First-principles data

At the DFT-HSE06 level, Ti4AlO2S in P-6m2 shows a computed band gap Eg of 0.00 eV.